Calculated properties

Compound  Method  Formation energy [eV atom⁻¹]  experiment
gamma-CuI  hybrid DFT (HSE06)  -0.45  formation enthalpy = -68.2 kJ/mol (298 K)